Simulation summary

Task: estimate the DFT (r2SCAN) result for an O atom (bonded to 2 In and 2 Zn; 3.80 Å from the defect) at an O vacancy holding two H (charge +2; as one H on metal and a hydroxyl; the missing O was bonded to 4 In; nearest metals In at 2.1 Å, In at 2.3 Å, In at 2.3 Å, In at 2.6 Å and Ga at 3.5 Å) in a-In–Ga–Zn–O with cation ratio In:Ga:Zn = 3:1:2 (remark: such values missed their lab check; a learned potential made the glass).
Answer: ¹⁷O quadrupole coupling C_Q (eQV_zz/h) 2.50 MHz and EFG asymmetry parameter η 0.68

Task: estimate the LAK on r2SCAN geometries result for an O atom (bonded to 3 Ga at 1.82 to 1.99 Å) in amorphous GaZnO_x (Ga/Zn = 5/1) (undefected host, quenched structure no. 8) (remark: such values missed their lab check; a learned potential made the glass).
Answer: ¹⁷O quadrupole coupling C_Q (eQV_zz/h) 5.58 MHz